* orthorhombic Pb5SSe4 [Immm]: BLYP atomic volume 32.0 Å3/atom
* rhombohedral Rb2FeSe2O6 [R-3m]: M08-HX (remark: doubtful) calculated widest band gap in the vicinity of the Fermi level 7.364 eV
* tetragonal Ti2Ni2CuAl5 intermetallic [P4/mbm], (100) facet, film 17.4 angstroms in thickness: DFT (r2SCAN) calculated energy band gap 0.00 eV
* ScPdAu4 [C2/m], (010) surface, 4.3 Å film: PET-OMAD-S (machine-learned potential) γ_surf 1.36 J m⁻²